{"formula": "initially bare Cu(100), after adsorbing 11.8 I per nm²", "case": "1.01 nm² cell", "xc": "r2SCAN+rVV10", "remark": "a rebuilt layer, which a real surface needn't reach; from a provisional projection", "average ICOHP per intact Cu–Cu back bond before the surface is modified, for a lifted surface Cu that goes on to bind 3 added I [eV]": -1.09, "ICOHP_avg of the unbroken back bonds to Cu following modification (raised surface Cu bearing 3 added I) [eV]": -0.78}